a tetragonal intermetallic Ir2Ni(0 0 1) slab (I4/mmm, no. 139) (10.8 Å thick film) was studied in PET-OMat-S (machine-learned potential), where its surface energy γ equals 2.88 J/m^2.

Within r2SCAN meta-GGA, an orthorhombic intermetallic AgCu6(1 1 0) slab (Immm, no. 71) (4.2 Å thick film) is found to have a surface energy γ of 1.39 J/m^2.